First-principles data

| Compound | Case | Theory | Remark | ⁶⁷Zn quadrupole coupling constant (C_Q) [MHz] |
|---|---|---|---|---|
| amorphous In-Zn oxide (In:Zn = 1:3) | Zn atom (bonded to 4 O at 1.90 to 2.08 Å), defect-free, quenched sample 2 | LAK on r²SCAN geometries | such values missed their lab check; a learned potential made the glass | -28.2 |